DFT results

According to r2SCAN+rVV10, a substrate-free Hf0.5Zr0.5O2 film 12 cation layers thick, cut parallel to the (210) plane of the antipolar Pbca crystal (indexed on a 10.0 × 5.2 × 5.1 Å cell, Hf and Zr in alternate planes, bare) (remark: not checked against measurements) has a mean cation–anion bond length in cation layer 7 (numbered from the higher-vacuum-level side) of 2.142 angstrom, a mean cation–anion bond length in cation layer 8 (numbered from the higher-vacuum-level side) of 2.142 angstrom, a mean cation–anion bond length in cation layer 9 (numbered from the higher-vacuum-level side) of 2.141 angstrom, a mean cation–anion bond length in cation layer 10 (numbered from the higher-vacuum-level side) of 2.137 angstrom, a mean cation–anion bond length in cation layer 11 (numbered from the higher-vacuum-level side) of 2.138 angstrom and a mean cation–anion bond length in cation layer 12 (numbered from the higher-vacuum-level side) of 2.069 angstrom.

At the r2SCAN+rVV10 level, a free-standing HfO2 slab (parent phase: polar orthorhombic Pca21, orientation: (011), cation layers: 12) (polar axis c, 1×2 cell, with 1 × (O²⁻ added on the positive face and O²⁻ taken off on the negative face) per 74 Å² cell) (remark: not checked against measurements) shows an average bond length d_avg in cation layer 7 counted from the face on the positive side of the polarization of 2.132 angstrom, an average bond length d_avg in cation layer 8 counted from the face on the positive side of the polarization of 2.131 angstrom, an average bond length d_avg in cation layer 9 counted from the face on the positive side of the polarization of 2.130 angstrom, an average bond length d_avg in cation layer 10 counted from the face on the positive side of the polarization of 2.127 angstrom, an average bond length d_avg in cation layer 11 counted from the face on the positive side of the polarization of 2.125 angstrom and an average bond length d_avg in cation layer 12 counted from the face on the positive side of the polarization of 2.058 angstrom.

At the r2SCAN+rVV10 level, a free-standing ZrO2 slab (parent phase: polar orthorhombic Pca21, orientation: (101), cation layers: 8) (polar axis c, at +1.5% biaxial strain, with 1 × (OH⁻ added on the positive face and H⁺ added on the negative face) per 38 Å² cell) (remark: not checked against measurements) shows an average bond length d_avg in cation layer 7 counted from the face on the positive side of the polarization of 2.150 angstrom and an average bond length d_avg in cation layer 8 counted from the face on the positive side of the polarization of 2.079 angstrom.